DFT results

- pristine AlN(101̄0), surface Al atom (bonded to 3 N, and to Co of the adsorbate; level with the adsorbate-free surface's top heavy atom) beside intact adsorbed CoCp(CO)2, coverage 1.08 per nm²: HSE06 ΔSCF on r2SCAN+rVV10 geometries (remark: its lab check passed, but had no case like this) binding energy offset of the aluminum 2p3/2 photoemission peak from the substrate's own peak 0.37 eV